Compound, Symmetry, System, Theory, Average nearest-neighbor distance ⟨d_NN⟩ [angstrom], Vertical distance between the top and bottom atoms [angstrom], Average layer-to-layer distance [angstrom]
MnPd₂O₆, "P-31m, trigonal", "two-dimensional (2D) nanosheet, 2L", r2SCAN+rVV10, 1.934, 6.241, 4.306